DFT results

When Ga8PAs3Sb4 [R3m] is calculated with DFT-PBEsol, the shear modulus (Hill average) is 35.98 GPa, the Young's modulus (Hill average) is 89.86 GPa, the elastic constant C11 is 112.8 GPa, the elastic constant C12 is 34.90 GPa, the elastic constant C13 is 29.77 GPa and the elastic constant C33 is 122.3 GPa.
When SrAg₂Se₂ [No. 164] is calculated with PET-OMat-S (machine-learned potential), the shear modulus (Hill average) is 14.20 GPa, the Young's modulus (Hill average) is 38.86 GPa, the elastic constant C11 is 78.73 GPa, the elastic constant C12 is 37.53 GPa, the elastic constant C13 is 33.16 GPa and the elastic constant C33 is 76.49 GPa.
We ran MACE-MPA-0 (machine-learned potential) on Pd₂NiSn₄ [No. 166] and found that its shear modulus (Hill average) is 26.82 GPa, its Young's modulus (Hill average) is 72.67 GPa, its elastic constant C11 is 112.7 GPa, its elastic constant C12 is 73.27 GPa, its elastic constant C13 is 65.52 GPa and its elastic constant C33 is 118.0 GPa.
We ran DFT-PBEsol on CuAuIn₂Te₄ [No. 82] and found that its shear modulus (Hill average) is 18.19 GPa, its Young's modulus (Hill average) is 48.73 GPa, its highest zone-centre vibration of the computed cell is 173.6 cm⁻¹, its energy of mixing from AuInTe2 and CuInTe2 in the I-42d structure is 0.974 meV/atom, its Poisson's ratio (Hill average) is 0.340 and its longitudinal speed of sound in a polycrystal is 3.345 km/s.
When ZrPd2Cd [Fm-3m] is calculated with PET-OMAD-S (machine-learned potential), the shear modulus (Hill average) is 37.37 GPa, the Young's modulus (Hill average) is 103.2 GPa, the elastic constant C11 is 163.1 GPa, the elastic constant C12 is 135.8 GPa, the elastic constant C44 is 71.27 GPa and the Poisson's ratio (Hill average) is 0.381.
We ran PET-OMAD-S (machine-learned potential) on ordered Ga₀.₅Al₀.₅P₀.₅Sb₀.₅ [No. 25] and found that its shear modulus (Hill average) is 33.86 GPa, its Young's modulus (Hill average) is 86.20 GPa, its Poisson's ratio (Hill average) is 0.273, its Vickers hardness (empirical estimate) is 5.113 GPa, its longitudinal speed of sound in a polycrystal is 5.037 km/s and its transverse speed of sound in a polycrystal is 2.815 km/s.
We ran DFT-PBEsol on CaCd₃F₈ [No. 221] and found that its shear modulus (Hill average) is 33.70 GPa, its Young's modulus (Hill average) is 91.21 GPa, its highest zone-centre vibration of the computed cell is 393.9 cm⁻¹, its energy of mixing from CaF2 and CdF2 in the Fm-3m structure is 1.606 meV/atom, its Poisson's ratio (Hill average) is 0.353 and its longitudinal speed of sound in a polycrystal is 5.167 km/s.
When ordered InP₀.₅Sb₀.₅ [No. 156] is calculated with PET-MAD-S 1.6 (machine-learned potential), the shear modulus (Hill average) is 24.08 GPa, the Young's modulus (Hill average) is 62.61 GPa, the elastic constant C11 is 84.26 GPa, the elastic constant C12 is 36.44 GPa, the elastic constant C13 is 31.15 GPa and the elastic constant C33 is 104.2 GPa.
When Zn₃Sc₂O₆ [No. 160] is calculated with PET-OMat-S (machine-learned potential), the shear modulus (Hill average) is 52.51 GPa, the Young's modulus (Hill average) is 140.2 GPa, the elastic constant C11 is 232.1 GPa, the elastic constant C12 is 131.3 GPa, the elastic constant C13 is 82.75 GPa and the elastic constant C33 is 221.2 GPa.
When Sc₂RuCu₂ [No. 139] is calculated with PET-OMat-S (machine-learned potential), the shear modulus (Hill average) is 51.74 GPa, the Young's modulus (Hill average) is 134.4 GPa, the elastic constant C11 is 181.4 GPa, the elastic constant C12 is 86.72 GPa, the elastic constant C13 is 72.42 GPa and the elastic constant C33 is 175.0 GPa.
We ran MACE-MPA-0 (machine-learned potential) on AgCuIn4 [P4/mmm] and found that its shear modulus (Hill average) is 16.34 GPa, its Young's modulus (Hill average) is 44.13 GPa, its elastic constant C11 is 72.12 GPa, its elastic constant C12 is 38.20 GPa, its elastic constant C13 is 38.89 GPa and its elastic constant C33 is 66.14 GPa.
We ran MACE-MPA-0+D3(BJ) (machine-learned potential) on CaAl₂ZrO₆ [No. 146] and found that its shear modulus (Hill average) is 95.75 GPa, its Young's modulus (Hill average) is 238.2 GPa, its elastic constant C11 is 361.3 GPa, its elastic constant C12 is 152.5 GPa, its elastic constant C13 is 67.23 GPa and its elastic constant C33 is 195.7 GPa.
We ran PET-OMat-S (machine-learned potential) on ordered Mg₀.₆Zn₀.₄O [No. 166] and found that its shear modulus (Hill average) is 81.26 GPa, its Young's modulus (Hill average) is 207.0 GPa, its elastic constant C11 is 288.9 GPa, its elastic constant C12 is 92.32 GPa, its elastic constant C13 is 76.83 GPa and its elastic constant C33 is 302.5 GPa.
We ran SG4 on LiSr₂CuO₄ [No. 123] and found that its shear modulus (Hill average) is 55.95 GPa, its Young's modulus (Hill average) is 141.2 GPa, its elastic constant C11 is 236.4 GPa, its elastic constant C12 is 43.66 GPa and its elastic constant C13 is 39.13 GPa.
We ran PET-OMAD-S (machine-learned potential) on CrVO4-type aluminium phosphate and found that its shear modulus (Hill average) is 94.26 GPa, its Young's modulus (Hill average) is 224.2 GPa, its Poisson's ratio (Hill average) is 0.189, its longitudinal speed of sound in a polycrystal is 8.412 km/s, its transverse speed of sound in a polycrystal is 5.207 km/s and its elastic Debye temperature is 801.4 K. When AlPO4 (α-quartz type, P3121) is measured, the shear modulus is 33.02 GPa (298 K, Hill average from single-crystal constants, ultrasonic pulse), the Poisson's ratio is 0.09 (298 K, Hill average from single-crystal constants, ultrasonic pulse), the longitudinal speed of sound is 5.29 km/s (298 K, Hill average from single-crystal constants, ultrasonic pulse), the transverse speed of sound is 3.55 km/s (298 K, Hill average from single-crystal constants, ultrasonic pulse) and the Debye temperature is 492.5 K (298 K, from elastic constants, ultrasonic pulse).
When Ta₄ZnC₂P [No. 187] is calculated with MACE-MPA-0 (machine-learned potential), the shear modulus (Hill average) is 120.8 GPa, the Young's modulus (Hill average) is 307.7 GPa, the elastic constant C11 is 401.3 GPa, the elastic constant C12 is 144.4 GPa, the elastic constant C13 is 163.7 GPa and the elastic constant C33 is 305.1 GPa.
When Ba₂SrZn₃O₆ [No. 5] is calculated with DFT-PBEsol, the shear modulus (Hill average) is 33.70 GPa, the Young's modulus (Hill average) is 90.34 GPa, the highest zone-centre vibration of the computed cell is 625.2 cm⁻¹, the energy of mixing from BaZnO2 and SrZnO2 in the P3121 structure is 1.481 meV/atom, the Poisson's ratio (Hill average) is 0.340 and the longitudinal speed of sound in a polycrystal is 4.946 km/s.
When SrCaMgTeO₆ [No. 8] is calculated with DFT-PBEsol, the shear modulus (Hill average) is 62.79 GPa, the Young's modulus (Hill average) is 162.2 GPa, the highest zone-centre vibration of the computed cell is 737.5 cm⁻¹, the Poisson's ratio (Hill average) is 0.292, the longitudinal speed of sound in a polycrystal is 6.429 km/s and the transverse speed of sound in a polycrystal is 3.487 km/s.
When ZrTaRu₂ [No. 123] is calculated with PET-OMat-S (machine-learned potential), the shear modulus (Hill average) is 55.61 GPa, the Young's modulus (Hill average) is 152.5 GPa, the elastic constant C11 is 330.0 GPa, the elastic constant C12 is 143.8 GPa, the elastic constant C13 is 174.0 GPa and the elastic constant C33 is 193.8 GPa.
We ran DFT-PBEsol on Cs₂RbTlF₄ [No. 10] and found that its shear modulus (Hill average) is 11.94 GPa, its Young's modulus (Hill average) is 31.55 GPa, its Poisson's ratio (Hill average) is 0.321, its longitudinal speed of sound in a polycrystal is 2.871 km/s and its transverse speed of sound in a polycrystal is 1.474 km/s.
When In₂Ga₃As₃Bi₂ [No. 160] is calculated with PET-OMat-S (machine-learned potential), the shear modulus (Hill average) is 19.47 GPa, the Young's modulus (Hill average) is 50.51 GPa, the elastic constant C11 is 65.35 GPa, the elastic constant C12 is 25.52 GPa, the elastic constant C13 is 28.07 GPa and the elastic constant C33 is 81.68 GPa.
We ran MACE-MPA-0 (machine-learned potential) on RbBaBi [P63/mmc] and found that its shear modulus (Hill average) is 11.56 GPa, its Young's modulus (Hill average) is 29.21 GPa, its elastic constant C11 is 36.45 GPa, its elastic constant C12 is 17.20 GPa, its elastic constant C13 is 12.10 GPa and its elastic constant C33 is 31.15 GPa.
We ran PET-OMAD-S (machine-learned potential) on ordered Ta₂.₅Nb₀.₅Ru [No. 139] and found that its shear modulus (Hill average) is 75.70 GPa, its Young's modulus (Hill average) is 202.8 GPa, its highest zone-centre vibration of the computed cell is 222.1 cm⁻¹, its energy of mixing from Ta3Ru and Nb3Ru in the P4/mmm structure is -12.76 meV/atom, its Poisson's ratio (Hill average) is 0.340 and its longitudinal speed of sound in a polycrystal is 4.545 km/s.
We ran MACE-MPA-0 (machine-learned potential) on ordered YMo₀.₅W₀.₅O₄ [No. 5] and found that its shear modulus (Hill average) is 59.51 GPa, its Young's modulus (Hill average) is 156.1 GPa, its highest zone-centre vibration of the computed cell is 774.1 cm⁻¹, its Poisson's ratio (Hill average) is 0.311, its longitudinal speed of sound in a polycrystal is 5.858 km/s and its transverse speed of sound in a polycrystal is 3.067 km/s.
When Ag₅Sn [No. 155] is calculated with MACE-MPA-0 (machine-learned potential), the shear modulus (Hill average) is 19.02 GPa, the Young's modulus (Hill average) is 51.94 GPa, the elastic constant C11 is 91.37 GPa, the elastic constant C12 is 59.22 GPa, the elastic constant C13 is 45.00 GPa and the elastic constant C33 is 98.70 GPa.
When SrCaAuSb [No. 216] is calculated with PET-OMAD-S (machine-learned potential), the shear modulus (Hill average) is 22.37 GPa, the Young's modulus (Hill average) is 57.57 GPa, the elastic constant C11 is 89.76 GPa, the elastic constant C12 is 22.66 GPa, the elastic constant C44 is 16.96 GPa and the Poisson's ratio (Hill average) is 0.287.
We ran PET-OMAD-S (machine-learned potential) on WPt [No. 51] and found that its shear modulus (Hill average) is 147.1 GPa, its Young's modulus (Hill average) is 380.6 GPa, its Poisson's ratio (Hill average) is 0.293, its longitudinal speed of sound in a polycrystal is 4.906 km/s, its transverse speed of sound in a polycrystal is 2.653 km/s and its elastic Debye temperature is 357.1 K.
We ran PET-OMAD-S (machine-learned potential) on Ta₈Al [No. 139] and found that its shear modulus (Hill average) is 37.66 GPa, its Young's modulus (Hill average) is 105.5 GPa, its elastic constant C11 is 200.2 GPa, its elastic constant C12 is 177.8 GPa, its elastic constant C13 is 152.7 GPa and its elastic constant C33 is 223.1 GPa.
When Y2ScInN4 [Cmmm] is calculated with PET-MAD-S 1.6+D3(BJ) (machine-learned potential), the shear modulus (Hill average) is 112.1 GPa, the Young's modulus (Hill average) is 275.4 GPa, the Poisson's ratio (Hill average) is 0.229, the longitudinal speed of sound in a polycrystal is 7.201 km/s, the transverse speed of sound in a polycrystal is 4.272 km/s and the elastic Debye temperature is 594.5 K.
We ran PET-OMAD-S (machine-learned potential) on IrRhHgGa [No. 216] and found that its shear modulus (Hill average) is 36.75 GPa, its Young's modulus (Hill average) is 103.8 GPa, its elastic constant C11 is 240.2 GPa, its elastic constant C12 is 177.4 GPa, its elastic constant C44 is 40.82 GPa and its Poisson's ratio (Hill average) is 0.413.
We ran SevenNet-l3i5 (machine-learned potential) on Sc₃CoAl₃Ge₂ [No. 189] and found that its shear modulus (Hill average) is 45.47 GPa, its Young's modulus (Hill average) is 119.1 GPa, its elastic constant C11 is 159.8 GPa, its elastic constant C12 is 75.07 GPa, its elastic constant C13 is 78.38 GPa and its elastic constant C33 is 154.0 GPa.
We ran PET-OMat-S (machine-learned potential) on K₂YBiSe₃S [No. 6] and found that its shear modulus (Hill average) is 21.91 GPa, its Young's modulus (Hill average) is 54.36 GPa, its highest zone-centre vibration of the computed cell is 222.2 cm⁻¹, its energy of mixing from K2YBiS4 and K2YBiSe4 in the P2/m structure is 1.07 meV/atom, its Poisson's ratio (Hill average) is 0.240 and its longitudinal speed of sound in a polycrystal is 3.768 km/s.